[DD-r2SCAN] diamond-cubic Ge (space group Fd-3m), P on Ge's site next to a vacancy of Ge, in its lowest form at each charge: relaxation volume (charge -2, Fermi level at the valence band top) = -19.9 Å³, relaxation volume (charge -2, Fermi level at the conduction band bottom) = -35.3 Å³, slope of the formation energy with tensile biaxial strain in the (001) plane (charge -2, Fermi level at the valence band top, minimum over orientations) = 98 meV/%, slope of the formation energy with tensile biaxial strain in the (001) plane (charge -2, Fermi level at the valence band top, maximum over orientations) = 162 meV/%, slope of the formation energy with tensile strain under uniaxial stress along [110] (charge -2, Fermi level at the valence band top, minimum over orientations) = 19 meV/%, slope of the formation energy with tensile strain under uniaxial stress along [110] (charge -2, Fermi level at the valence band top, maximum over orientations) = 140 meV/%
[HSEsol] α-quartz SiO2 (space group P3221), Al on Si's site next to interstitial H, in its lowest form at each charge (remark: not checked against measurements): relaxation volume (charge 0) = 11.6 Å³, slope of the formation energy with tensile biaxial strain in the (001) plane (charge 0) = -48 meV/%, slope of the formation energy with tensile strain under uniaxial stress along [100] (charge 0, minimum over orientations) = -39 meV/%, slope of the formation energy with tensile strain under uniaxial stress along [100] (charge 0, maximum over orientations) = -4 meV/%
[r²SCAN] silicon-I, complex formed by a substitutional Pt atom and a Li interstitial defect, lowest-energy configuration for each charge state (remark: the spin is unsure): relaxation volume (charge -1, Fermi level at the valence band top) = 4.8 Å³, relaxation volume (charge -1, Fermi level at the conduction band bottom) = 7.7 Å³, slope of the formation energy with tensile biaxial strain in the (001) plane (charge -1, Fermi level at the valence band top, minimum over orientations) = -69 meV/%, slope of the formation energy with tensile biaxial strain in the (001) plane (charge -1, Fermi level at the valence band top, maximum over orientations) = -21 meV/%, slope of the formation energy with tensile strain under uniaxial stress along [110] (charge -1, Fermi level at the valence band top, minimum over orientations) = -72 meV/%, slope of the formation energy with tensile strain under uniaxial stress along [110] (charge -1, Fermi level at the valence band top, maximum over orientations) = 7 meV/%
[DD-r2SCAN] 4H-silicon carbide, complex formed by S substituting for C and an O interstitial defect, lowest-energy configuration for each charge state (remark: not checked against measurements): relaxation volume (charge 0) = 17.9 Å³, slope of the formation energy with tensile biaxial strain in the (001) plane (charge 0) = -488 meV/%, slope of the formation energy with tensile strain under uniaxial stress along [100] (charge 0, minimum over orientations) = -209 meV/%, slope of the formation energy with tensile strain under uniaxial stress along [100] (charge 0, maximum over orientations) = -166 meV/%
[HSE06] ferroelectric orthorhombic hafnium oxide, complex formed by Si substituting for Hf and Ta substituting for Hf, lowest-energy configuration for each charge state (remark: not checked against measurements): relaxation volume (charge -1, Fermi level at the valence band top) = 2.5 Å³, relaxation volume (charge -1, Fermi level at the conduction band bottom) = 1.1 Å³, slope of the formation energy with tensile biaxial strain in the (001) plane (charge -1, Fermi level at the valence band top) = -155 meV/%, slope of the formation energy with tensile strain under uniaxial stress along [100] (charge -1, Fermi level at the valence band top) = -52 meV/%
[r²SCAN] cubic yttrium oxide (space group Ia-3), Be interstitial defect, at the energy minimum of the migration path (remark: a rival form or path lies close; not checked against measurements): relaxation volume (charge +2, Fermi level at the valence band top) = 7.5 Å³, relaxation volume (charge +2, Fermi level at the conduction band bottom) = 16.2 Å³
[DD-r2SCAN] zinc-blende gallium arsenide, complex formed by Cu substituting for Ga and a Li interstitial defect, lowest-energy configuration for each charge state: relaxation volume (charge 0) = 1.3 Å³, slope of the formation energy with tensile biaxial strain in the (001) plane (charge 0, minimum over orientations) = -7 meV/%, slope of the formation energy with tensile biaxial strain in the (001) plane (charge 0, maximum over orientations) = -7 meV/%, slope of the formation energy with tensile strain under uniaxial stress along [110] (charge 0, minimum over orientations) = -25 meV/%, slope of the formation energy with tensile strain under uniaxial stress along [110] (charge 0, maximum over orientations) = 18 meV/%
[HSE06] beta-gallium oxide (space group C2/m), complex formed by Be substituting for Ga and Cl substituting for O, lowest-energy configuration for each charge state (remark: not checked against measurements): relaxation volume (charge +1, Fermi level at the valence band top) = 3.3 Å³, relaxation volume (charge +1, Fermi level at the conduction band bottom) = 10.7 Å³
[HSE06] wurtzite GaN (space group P63mc), Sn on Ga's site next to a vacancy of Ga, in its lowest form at each charge (remark: not checked against measurements): relaxation volume (charge 0) = 8.5 Å³, slope of the formation energy with tensile biaxial strain in the (001) plane (charge 0) = -180 meV/%, slope of the formation energy with tensile strain under uniaxial stress along [100] (charge 0, minimum over orientations) = -64 meV/%, slope of the formation energy with tensile strain under uniaxial stress along [100] (charge 0, maximum over orientations) = -56 meV/%
[GGA-PBEsol] cubic boron arsenide (space group F-43m), P interstitial defect, at the energy minimum of the migration path (remark: a rival form or path lies close; not checked against measurements): relaxation volume (charge +1, Fermi level at the valence band top) = 26.2 Å³, relaxation volume (charge +1, Fermi level at the conduction band bottom) = 25.0 Å³
[HSE06] alpha-quartz germanium dioxide, complex formed by F substituting for O and Y substituting for Ge, lowest-energy configuration for each charge state (remark: not checked against measurements): relaxation volume (charge 0) = 23.7 Å³, slope of the formation energy with tensile biaxial strain in the (001) plane (charge 0) = -80 meV/%, slope of the formation energy with tensile strain under uniaxial stress along [100] (charge 0, minimum over orientations) = -57 meV/%, slope of the formation energy with tensile strain under uniaxial stress along [100] (charge 0, maximum over orientations) = 10 meV/%
[HSEsol] alpha-alumina, complex formed by Zn substituting for Al and Zr substituting for Al, lowest-energy configuration for each charge state (remark: not checked against measurements): relaxation volume (charge +1, Fermi level at the valence band top) = 15.4 Å³, relaxation volume (charge +1, Fermi level at the conduction band bottom) = 23.3 Å³